With optB88-vdW//rev-vdW-DF2, we obtain for cleavage of adsorbed Zn(N,N'-dimethylacetamidinate) into adsorbed Zn and adsorbed N,N'-dimethylacetamidinate on the Co(0001) facet (Me-amd: N,N'-dimethylacetamidinate) (remark: the same calculation in rev-vdW-DF2 missed its lab check; the saddle has no imaginary mode on a rigid slab) an Ea from the adsorbed reactant of 0.11 eV.